Simulation summary

1. monoclinic hafnium oxide (P21/c, No. 14), V_O-V_O, lowest formation energy configuration for each q: r²SCAN (remark: the pair may not be bound; not checked against measurements) minimum principal component of the elastic dipole tensor, charge state +2, Fermi level at the valence band maximum (positive for expansion) -5.0 eV, intermediate principal value of the elastic dipole tensor (positive = expansive) for charge state +2, Fermi level at the VBM -1.9 eV, maximum principal elastic dipole, charge +2, E_F − E_VBM = 0 (positive for expansion) 5.6 eV